Q: What does r²SCAN+D4, averaged at 300 K give for HgBi$_2$S$_4$ in #227?
A: The direction-averaged hole mass is 1.62 mₑ.